* orthorhombic NbMoN₂ (#25), -2.4% biaxial strain in the (001) plane: PBEsol average volume per atom 9.9 Å3/atom
* monoclinic ScTaMo₂ (#10), -2% biaxial strain in the (001) plane: PET-OMAD-S (machine-learned potential) strain energy per atom 9.958 meV per atom, average in-plane stress (tensile positive) -4.955 GPa
* orthorhombic Ag₂MgGeS₄ (#40): MACE-MPA-0+D3(BJ) (machine-learned potential) Voigt–Reuss–Hill shear modulus 12.79 GPa, isotropic Young's modulus in the Voigt–Reuss–Hill (VRH) scheme 35.79 GPa, maximum phonon frequency at Γ (simulation cell) 394.0 cm-1, ΔE vs. I-4 order 12.04 meV per atom
* PbSnBr2I2 (Pm): HSE06@PBE theoretical band gap 2.40 eV
* rhombohedral HfZrC₂ (#166), +1% biaxial strain in the (0001) plane: PBEsol density of electronic states g(E) within roughly 0.2 eV on either side of the Fermi level 0.147 states/eV per atom
* tetragonal Sn (#129), +2% uniaxial strain along [001], other dimensions held: LAK density of electronic states g(E) within roughly 0.4 eV on either side of the Fermi level 0.592 states/eV per atom, maximum phonon frequency at Γ (simulation cell) 94.57 cm-1, axial stress under uniaxial loading (tensile positive) 1.796 GPa
* Ag2PtZn (P4/mmm): PBEsol formation energy 0.00 eV per atom
* trigonal TaNb₃Mo₂ (#164), +0.75% shear strain between [0001] and [1-100]: PBEsol avg. NN distance rNN 2.753 Å, min. Nb–1NN distance 2.747 Å, maximum first-shell Nb–neighbour separation r_max 2.811 Å
* lanarkite (Pb₂SO₅): SCAN theoretical minimum direct energy gap 3.563 eV
* tetragonal TaSbO₅ (#107), at 5 GPa: PBE electron band mass 0.98 m₀
* tetragonal MgScS₂I (#119), +0.75% biaxial strain in the (001) plane: r²SCAN theoretical band gap 2.40 eV
* trigonal Cd₂Zn₂S₃Se (#156), +1.5% biaxial strain in the (0001) plane, other dimensions held: Stillinger-Weber (force field) (remark: without LO-TO splitting) highest optical phonon frequency at Γ 431 cm-1